Computed values

compound; symmetry; system; theory; result
AgP3Si2; Cc, #9; temperature: 300; Boltzmann equation in r²SCAN+rVV10; "mean lattice thermal conductivity at 300 K by the Boltzmann equation in r2SCAN 9.35 W/(m K); mean width of the phonons, as a share of their frequency, at 300 K by the Boltzmann equation in r2SCAN 0.95 %; share of the lattice thermal conductivity that is tunnelling between modes at 300 K by the Boltzmann equation in r2SCAN 1.27 %"
Cu2GeNa4O8Ti; P-1, #2; -; r²SCAN+U; "shear modulus 70 GPa; Young's modulus 174 GPa"
LiCuAsP3; P21; temperature: 600, bands: hse06, carriers: holes, doping: 19; phonons at Γ and the response to a field (r²SCAN+rVV10); "static permittivity, as AMSET was given it 12.3; polar phonon's effective energy 38 meV"
Ge2Li3Pt; P-3m1, #164; -; r2SCAN; formation energy -0.51 eV/atom
GaAl3Sb4; P-43m; -; r²SCAN+rVV10; "lattice thermal conductivity along a at 300 K by the Boltzmann equation in r2SCAN 41.42 W/(m K); lattice thermal conductivity along b at 300 K by the Boltzmann equation in r2SCAN 41.42 W/(m K); lattice thermal conductivity along c at 300 K by the Boltzmann equation in r2SCAN 41.42 W/(m K); free path beyond which half of the heat is carried at 300 K by the Boltzmann equation in r2SCAN 769.5 nm; mean lattice thermal conductivity with one isotope of each element at 300 K by the Boltzmann equation in r2SCAN 42.34 W/(m K); share of the heat-carrying phonons' scattering that is by four-phonon collisions at 300 K by the Boltzmann equation in r2SCAN 17.0 %"
ordered Cs1.5K0.5HfO3; Pmc21, #26; -; r2SCAN; "density 5.97 g/cm³; energy above competing phases 16 meV/atom; cohesive energy 5.42 eV/atom"
CuLi; R-3m, #166; -; r2SCAN; "density 4.20 g/cm³; energy above competing phases 31 meV/atom; cohesive energy 2.74 eV/atom; states at Fermi level 0.32 per eV per atom"
CaKNaS4Si; P21212, #18; temperature: 300; Boltzmann equation in PET-MAD, on a structure that the potential relaxed and DFT didn't; "mean lattice thermal conductivity at 300 K by the Boltzmann equation in a learned potential 1.26 W/(m K); lattice thermal conductivity in its best direction at 300 K by the Boltzmann equation in a learned potential 1.69 W/(m K); lattice thermal conductivity in its worst direction at 300 K by the Boltzmann equation in a learned potential 0.80 W/(m K); ratio of the best direction's lattice thermal conductivity to the worst's at 300 K by the Boltzmann equation in a learned potential 2.10; mean lattice thermal conductivity with one isotope of each element at 300 K by the Boltzmann equation in a learned potential 1.28 W/(m K); mean width of the phonons, as a share of their frequency, at 300 K by the Boltzmann equation in a learned potential 3.05 %"